Simulation summary

compound, symmetry, case, theory, remark, result
SrMg4AgZn2, R-3m, "neutral Mg interstitial, 32-atom cell", DFT (PBEsol), -, electronic DOS in a window of about ±0.4 eV centered on the Fermi energy 0.427 states/eV per atom
NbAu4, R-3m, "(10-11) surface, 10.0 Å film", DFT (PBEsol), -, electronic DOS in a window of about ±0.2 eV centered on the Fermi energy 0.413 states/eV per atom
Rh2Pt9Au, P4/mmm, "Ag substituting for Rh, 1 in 4", DFT-LDA, doubtful: it includes the strain energy of another functional's geometry, substitution energy 0.18 eV
Sn3S4Se2, "P3m1, #156", -, rVV10, -, calculated largest spacing between adjacent energy levels near the Fermi level 0.669 eV; calculated E_gap (HOMO-LUMO) 0.669 eV